DFT results

We ran PBE0 on Sr7Mg16PdO24 (space group Fmm2) and found that its calculated band gap is 4.5 eV.
When ZrMgN2 (space group I4_1/amd, no. 141) (face: (1 0 0), atoms: as cut) is calculated with a search for surface states (r²SCAN), the calculated total in-gap energy width of surface states is 0.11 eV, the calculated extent of occupied surface states into the band gap is 0.11 eV and the calculated extension of empty surface states into the gap from the conduction band edge is 0.00 eV.
When MoZr7N8 (space group Fm-3m, no. 225) is calculated with r²SCAN+rVV10, the ΔHf is -1.8 eV/atom.
When TiGe64 (space group P-43m, no. 215) is calculated with DFT-r2SCAN, the shear modulus is 43 GPa and the Young's modulus (Y) is 106 GPa.
We ran r²SCAN+rVV10 on Bi3InSe6 (space group R3m) and found that its density ρ is 7.16 g cm⁻³, its energy above the convex hull of competing phases is 4 meV/atom and its cohesion energy is 3.12 eV/atom.
We ran DFT-r2SCAN on Sb7O6F9 (space group Aem2, no. 39) and found that its density ρ is 4.93 g cm⁻³, its energy above the convex hull of competing phases is 57 meV/atom and its cohesion energy is 3.90 eV/atom.
When the (010) surface of Zr3AlC (space group Cmcm) (slab: large) is calculated with learned potential, on a structure that it relaxed and DFT didn't, the adsorption energy of CO predicted by a machine-learned interatomic potential on its own optimized structure, with no DFT optimization is -3.32 eV, the adsorption energy of N2 predicted by a machine-learned interatomic potential on its own optimized structure, with no DFT optimization is -2.45 eV and the ΔΔE_ads(CO − N2) (relaxed and evaluated with the same ML potential, not DFT-relaxed) is -0.87 eV.
When the (211) surface of W24Mo7Ge (space group Fm-3m) is calculated with DFT-r2SCAN, the γ_surf is 3.5 J m-2.
We ran rev-vdW-DF2 on InSeS (space group P2_1/c, no. 14) and found that its net magnetic moment μ is 0.0 Bohr magnetons per atom.
When Mo2ScO6(110) (space group P4_2/mnm, no. 136) is calculated with DFT-r2SCAN, the γ_surf is 0.9 J m-2.
When delafossite CuGaO2 (space group R-3m) is calculated with a search for surface states (r²SCAN+rVV10), the calculated extension of empty surface states into the gap from the conduction band edge is 0.04 eV, the calculated extent of occupied surface states into the band gap is 0.16 eV and the calculated total in-gap energy width of surface states is 0.19 eV.
When Co at an interstitial site in Ca4GeN4 (space group P2_1/c, no. 14) is calculated with r²SCAN, against HSE06's band edges, the donor level below the CBM is 0.22 eV and the deepest defect level measured from the nearest band edge is 0.78 eV.
When NbSiAs (space group P4/nmm, no. 129) is calculated with DFT-r2SCAN, the surface energy weighted by Wulff facet area fractions is 1.44 J m-2, the dominant facet family's share of the equilibrium crystal shape (ECS) area is 37 %, the Wulff shape flatness is 1.79, the Wulff shape elongation is 1, the Wulff crystal sphericity is 0.88 and the energy of formation for a particle 5 nanometres in size is -0.446 eV/atom.
When Zn2MgSe3 (space group Imm2, no. 44) is calculated with r²SCAN+rVV10, the net magnetic moment μ is 0.0 Bohr magnetons per atom.
When In2AgLi2(01-12) (space group R-3m, no. 166) is calculated with DFT-r2SCAN, the γ_surf is 0.6 J m-2.
We ran the study of a defect (r²SCAN+rVV10, against HSE06's band edges) on Na at an interstitial site in SnCdAg2S4 (space group Pm, no. 6) and found that its defect formation energy at mid-gap under the most favorable growth conditions is 0.15 eV and its formation energy of the interstitial with the Fermi level at midgap, referenced to the pure element is -2.01 eV.
When chalcopyrite BeGeAs2 is calculated with r²SCANh, the ΔHf is -0.3 eV/atom.
When Y3SnC (space group Pm-3m) is calculated with DFT-r2SCAN, the density ρ is 5.66 g cm⁻³, the energy above the convex hull of competing phases is -33 meV/atom, the cohesion energy is 5.43 eV/atom and the DOS(EF) is 0.44 per eV per atom.
When Au16WY15 (space group Fm-3m, no. 225) is calculated with DFT-r2SCAN, the bulk modulus is 96 GPa.
We ran r²SCAN+rVV10 on indium sesquiselenide (space group P-3m1, no. 164) and found that its ΔHf is -0.7 eV/atom. In experiments on In2Se3 (phase not stated), the formation enthalpy is -345.6 kJ/mol (298 K).
When Hg4TeS3 (space group Pmn2_1, no. 31) is calculated with r²SCAN+rVV10, the density ρ is 7.70 g cm⁻³, the energy above the convex hull of competing phases is 46 meV/atom and the cohesion energy is 2.01 eV/atom.
When the (221) surface of GdFeNi4 (space group Cmmm) is calculated with DFT-r2SCAN, the vacuum work function is 3.9 eV.
We ran DFT-HSE06 on VCuO3 (space group C2/c, no. 15) and found that its calculated band gap is 1.5 eV.
When Mo13V2(11-2) (space group P-1, no. 2) is calculated with DFT-r2SCAN, the vacuum work function is 4.5 eV.